Computed values

## alpha-As2Te3 (#12), P_Te, on the 4i site with 3 As neighbours at a mean 2.80 Å
r2SCAN+rVV10 results
distance from the P atom to its nearest neighbour, As (charge -1): 2.37 Å
displacement of the P atom from the lattice site (charge -1): 0.29 Å

## ordered In0.75Al0.25As (#215), P_i, an ordered alloy
HSE06 results
distance from the P atom to its nearest neighbour, As (charge +1): 2.33 Å
distance from the P atom to its nearest neighbour, As (charge 0): 2.28 Å